Simulation summary

amorphous HfO2 film surface with an areal OH density of 6.7/nm², reaction [C4H9S]* + HfCp(OMe)3 → OMe* + [C4H9S]Hf(C5H5)(OMe)2 (HfCp(OMe)3 = (cyclopentadienyl)trimethoxohafnium) at a full inhibitor layer of butanethiol (bound by BuSH + OH* → C4H9S* + H2O; 3.3 per nm²), less one molecule per cell,, supercell area of 1.19 nm²
functional: optB88-vdW//r2SCAN+rVV10
remark: not checked against measurements; one patch of a glass that a learned potential made
ΔE_rxn (separated reactants → separated products): 1.35 eV

bare β-Mo2N(001), reaction SiMe3(NMe2) → C5H14NSi* + H* (by C-H scission, on the surface's metal atoms; SiMe3(NMe2) = (dimethylamino)trimethylsilane), supercell area of 1.44 nm²
functional: optB88-vdW//r2SCAN+rVV10
remark: not checked against measurements; its electronic state is in doubt; r2SCAN+rVV10's magnetism here may be an artefact; the slab has a lower form
ΔE_rxn (separated reactants → adsorbed products): -1.81 eV

amorphous SiO2 with 4.1 F per nm², reaction MoOCl4 → MoOCl3* + Cl* (opening one of the surface's Si-O bonds), 1.45 nm² cell
functional: r2SCAN+rVV10
remark: this method missed its lab check on barriers; a higher saddle may lie on the way; one patch of a glass that a learned potential made; the slab has a lower form
energy barrier with respect to the adsorbed state: 1.30 eV
saddle-point energy relative to the isolated reactants: 0.60 eV

dimerized (100) face of Si0.5Ge0.5 (2×1 reconstruction, every dimer atom singly H-terminated), reaction Ge-H* + RuO4 → Ge-(RuO4·H)*, supercell area of 1.22 nm²
functional: HSE06-D3(BJ)//r2SCAN+rVV10
remark: r2SCAN+rVV10 missed its lab check on barriers; one random arrangement of the alloy
saddle-point energy relative to the isolated reactants: -0.35 eV

Ru(0001) (clean surface), reaction HfCp(NMe2)3 → C11H22HfN3* + H* (by C-H scission; HfCp(NMe2)3 = (cyclopentadienyl)tris(dimethylamido)hafnium) at a full inhibitor layer of butyl(dimethylamino)dimethylsilane (bound by SiMe2(nBu)(NMe2) → SiC8H20N* + ½ H2; 1.9 per nm²), less one molecule per cell,, A = 1.57 nm², P = 10 Pa
functional: transition-state theory on optB88-vdW//r2SCAN+rVV10
remark: not checked against measurements; an unconfirmed saddle; assumes that the H is carried off; the inhibitors move aside, over an unknown barrier; with estimated vibrations
log₁₀ of the net reaction rate per surface site (s⁻¹) at 150 °C, side reactions ignored: 4.1
log₁₀ of the net reaction rate per surface site (s⁻¹) at 250 °C, side reactions ignored: 4.1
log₁₀ of the net reaction rate per surface site (s⁻¹) at 350 °C, side reactions ignored: 3.9

W(110) (clean surface), reaction C11H26NSi* + H2 → C11H27NSi + H* at a full inhibitor layer of (dimethylamino)dimethyl(octyl)silane (bound by SiMe2(nOct)(NMe2) → SiC11H26N* + CH3*; 1.3 per nm²), supercell area of 1.48 nm²
functional: RPBE//r2SCAN+rVV10
remark: r2SCAN+rVV10 missed its lab check on layers' densities and losses; the reference surface relaxed to a lower form
ΔE_rxn (separated reactants → adsorbed products): 0.18 eV
ΔE_rxn (separated reactants → separated products): -1.30 eV
energy cost of desorbing the volatile by-product: -1.48 eV

Pt(111) (clean surface), reaction C2H3O2* → C2H2O + HO* at a full inhibitor layer of acetic acid (bound by AcOH → C2H3O2* + ½ H2; 7.2 per nm²), supercell area of 1.67 nm²
functional: optB88-vdW//r2SCAN+rVV10
remark: r2SCAN+rVV10 missed its lab check on layers' densities and losses; other bonds change too; the products may lie far above their lowest places
ΔE_rxn (adsorbed products): 1.78 eV

Cu(111) (clean surface), (cyclopentadienyl)tris(dimethylamido)hafnium adsorbed on a full inhibitor layer of butyltrihydroxysilane (bound by Si(nBu)(OH)3 → SiC4H11O3* + ½ H2; 5.4 per nm²), supercell area of 1.48 nm²
functional: optB88-vdW//r2SCAN+rVV10
remark: not checked against measurements; the reference layer relaxed to a lower form
adsorption energy for molecular (undissociated) adsorption, negative if favorable: -0.75 eV

Co(0001) (clean surface), reaction RuCpEt(CO)2 → C9H9O2Ru* + H* (by C-H scission; RuCpEt(CO)2 = dicarbonyl(cyclopentadienyl)(ethyl)ruthenium), supercell area of 0.84 nm²
functional: optB88-vdW//r2SCAN+rVV10
remark: r2SCAN+rVV10 missed its lab check on barriers
energy barrier with respect to the adsorbed state: 0.34 eV
saddle-point energy relative to the isolated reactants: -1.59 eV

Si(100)-(2×1), with one H on each dimer atom, carrying the product of Si-H* + Ru(C6H6)(chd) → Si-Ru(C6H6)(chd·H)*, reaction Ru(C6H6)(chd·H)* + H2 → RuH(C6H6)* + chd·H2, A = 1.18 nm², P = 10 Pa
functional: transition-state theory on optB88-vdW//r2SCAN+rVV10
remark: not checked against measurements; a higher saddle may lie on the way; a lower path may exist; the saddle covers only part of the step
log10 of the rate constant from the adsorbed state in s⁻¹ at 250 °C: 2.6

amorphous Si3N4 with 4.3 NH2 and 4.3 NH per nm², tricarbonyl(trimethylenemethane)ruthenium adsorbed on a full inhibitor layer of octylphosphonic acid (bound by OctPO3H2 + NH2* → PC8H18O3* + NH3; 4.3 per nm²), less one molecule per cell,, 1.16 nm² cell
functional: transition-state theory on rev-vdW-DF2//r2SCAN+rVV10
remark: not checked against measurements; energies may be too low, as the slab itself rearranged; one patch of a glass that a learned potential made; the reference layer relaxed to a lower form; the slab has a lower form; with estimated vibrations
Arrhenius parameter E_a of molecular desorption at 250 °C: 0.52 eV
log10 of the first-order rate constant for molecular desorption in s⁻¹ at 150 °C: 11.4
log10 of the first-order rate constant for molecular desorption in s⁻¹ at 250 °C: 12.6

Mo(110) (clean surface), reaction MoO2Cl2 → MoOCl2* + O* at a full inhibitor layer of butanethiol (bound by BuSH → C4H9S* + ½ H2; 5.9 per nm²), less one molecule per cell,, A = 1.54 nm², P = 10 Pa
functional: transition-state theory on rev-vdW-DF2//r2SCAN+rVV10
remark: not checked against measurements; from a constrained structure, not a true saddle; its electronic state is in doubt; the top may be a constrained point on the way into the layer; with estimated vibrations
log10 k_r (reverse reaction, k_r in s⁻¹) at 400 °C: -9.7
log10 of the reactive sticking coefficient at 400 °C: -1.4

hydroxylated rutile-type SnO2(110) with 4.7 μ1-OH and 4.7 μ2-OH per nm², reaction O-H* + HfCl4 → O-HfCl3* + HCl, A = 1.29 nm², P = 10 Pa
functional: transition-state theory on HSE06-D3(BJ)//r2SCAN+rVV10
remark: not checked against measurements; sensitive to the slab's thickness
Arrhenius activation energy for desorption of the gaseous product at 250 °C: 0.35 eV
log10 of the rate coefficient for desorption of the gaseous product in s⁻¹ at 250 °C: 12.2

TiN(111), with a full layer of O in the places of the next N, and H on one O in three, tetrakis(dimethylamido)hafnium adsorbed on a full inhibitor layer of 3-hexyne (bound by hexyne + H* → C6H11*; 3.1 per nm²), less one molecule per cell,, 1.62 nm² cell
functional: r2SCAN+rVV10
remark: not checked against measurements
adsorption energy for molecular (undissociated) adsorption, negative if favorable: -0.61 eV

amorphous MoO3, OH coverage 4.1 nm⁻² (native MoOx model), tricarbonyl(trimethylenemethane)ruthenium adsorbed on a full inhibitor layer of pyridine (bound by pyridine → C5H4N* + H*; 2.0 per nm²), less one molecule per cell,, supercell area of 1.46 nm²
functional: optB88-vdW//r2SCAN+rVV10
remark: not checked against measurements; one patch of a glass that a learned potential made
adsorption energy for molecular (undissociated) adsorption, negative if favorable: -0.92 eV

amorphous RuO2 film on Ru(0001) bearing 3.8 OH/nm² (model of the native oxide on Ru), reaction Ru(EtCp)2 → C14H17Ru* + H* (by C-H scission; Ru(EtCp)2 = bis(ethylcyclopentadienyl)ruthenium) at a full inhibitor layer of bis(dimethylamino)dimethylsilane (bound by SiMe2(NMe2)2 + H* → SiC4H12N* + C2H7N; 1.9 per nm²), less one molecule per cell,, A = 1.57 nm², P = 10 Pa
functional: transition-state theory on r2SCAN+rVV10
remark: not checked against measurements; an unconfirmed saddle; its electronic state is in doubt; one patch of a glass that a learned potential made; the product can fall back, so it assumes a further step that takes 1 s; with estimated vibrations
log₁₀ of the net reaction rate per surface site (s⁻¹) at 150 °C, side reactions ignored: -15.3
log₁₀ of the net reaction rate per surface site (s⁻¹) at 250 °C, side reactions ignored: -15.2
log₁₀ of the net reaction rate per surface site (s⁻¹) at 350 °C, side reactions ignored: -15.1

hydroxylated ZrO2(-111) in the monoclinic phase, with 4.5 bridging OH/nm², reaction O-H* + Ru(EtCp)(dmpd) → O-Ru(EtCp)* + Hdmpd (Ru(EtCp)(dmpd) = (2,4-dimethylpentadienyl)(ethylcyclopentadienyl)ruthenium), supercell area of 1.33 nm²
functional: rev-vdW-DF2//r2SCAN+rVV10
remark: not checked against measurements
ΔE_rxn (separated reactants → adsorbed products): -0.33 eV
ΔE_rxn (separated reactants → separated products): 0.43 eV
energy cost of desorbing the volatile by-product: 0.76 eV

distorted cubic TaN(100), bare, reaction MoO2Cl2 → MoO2Cl* + Cl* at a full inhibitor layer of pyridine (bound by pyridine → C5H4N* + ½ H2; 5.2 per nm²), less one molecule per cell,, supercell area of 1.54 nm²
functional: r2SCAN+rVV10
remark: not checked against measurements; a lower path may exist; from a constrained structure, not a true saddle; the ideal slab's distortion is peculiar to this cell; the top may be a constrained point on the way into the layer
saddle-point energy relative to the isolated reactants: -1.12 eV
inhibitor-induced shift in transition-state energy (inhibited minus uninhibited surface, each at its best site): 4.80 eV

AlN(0001), with NH2 on three in four of the top Al atoms and NH3 on the rest, carrying the product of N-H* + Ru(cymene)(chd) → N-Ru(cymene)(chd·H)*, reaction Ru(cymene)(chd·H)* + H2 → Ru(chd·H)(H2)* + cymene (with the co-reactant's H-H bond parted), supercell area of 1.00 nm²
functional: HSE06-D3(BJ)//r2SCAN+rVV10
remark: not checked against measurements; the polar slab has an unscreened field; the precursor's own reaction is doubtful; the reference surface relaxed to a lower form
ΔE_rxn (separated reactants → adsorbed products): -1.26 eV
ΔE_rxn (separated reactants → separated products): -0.47 eV
energy cost of desorbing the volatile by-product: 0.78 eV

Ir(111) (clean surface), bis(ethylcyclopentadienyl)ruthenium adsorbed on a full inhibitor layer of (dimethylamino)trimethylsilane (bound by SiMe3(NMe2) → SiC5H14N* + ½ H2; 1.9 per nm²), less one molecule per cell,, supercell area of 1.59 nm²
functional: transition-state theory on r2SCAN+rVV10
remark: not checked against measurements; with estimated vibrations
Arrhenius parameter E_a of molecular desorption at 250 °C: 1.22 eV
log10(A_des / s⁻¹) for molecular desorption at 250 °C: 18.2
log10 of the first-order rate constant for molecular desorption in s⁻¹ at 150 °C: 3.7
log10 of the first-order rate constant for molecular desorption in s⁻¹ at 250 °C: 6.5
log10 of the first-order rate constant for molecular desorption in s⁻¹ at 350 °C: 8.4

clean a-Al2O3 surface, reaction [C6H6N]* + Ru(tmm)(CO)3 → [C6H6N]Ru(tmm)(CO)2* + CO (Ru(tmm)(CO)3 = tricarbonyl(trimethylenemethane)ruthenium) at a full inhibitor layer of aniline (bound by aniline → C6H6N* + H*; 2.7 per nm²), supercell area of 1.11 nm²
functional: rev-vdW-DF2//r2SCAN+rVV10
remark: not checked against measurements; one patch of a glass that a learned potential made
ΔE_rxn (separated reactants → adsorbed products): 0.77 eV
ΔE_rxn (separated reactants → separated products): 0.89 eV

Co native oxide surface model: wurtzite CoO(0001), 5.7 OH/nm², all bridging, reaction Ru(cymene)(chd) → C16H21Ru* + H* (by C-H scission, and then H2O leaves to the gas, taking the surface's OH with it; Ru(cymene)(chd) = (1,3-cyclohexadiene)(p-cymene)ruthenium), A = 1.40 nm², P = 10 Pa
functional: transition-state theory on r2SCAN+rVV10
remark: this method missed its lab check on sticking probabilities; a lower path may exist; an upper limit; with estimated vibrations
log₁₀ of the net reaction rate per surface site (s⁻¹) at 150 °C, side reactions ignored: -5.4
log₁₀ of the net reaction rate per surface site (s⁻¹) at 250 °C, side reactions ignored: -4.1
log₁₀ of the net reaction rate per surface site (s⁻¹) at 350 °C, side reactions ignored: -3.4
log₁₀ of the net reaction rate per surface site (s⁻¹) at 450 °C, side reactions ignored: -3.0